DFT results

- clean Ge(001)-(2×1) apart from the reaction site, reaction CH3* + H* → CH4(g) (recombinative desorption) at neighbouring atoms of two dimers in one row (Ge-CH3 and Ge-H), 2.56 nm² supercell: RPBE//r2SCAN+rVV10 (remark: not checked against measurements) overall reaction energy, products separated 0.00 eV, reaction energy to the adsorbed products, before desorption 0.30 eV, ΔE_des of the gaseous product -0.30 eV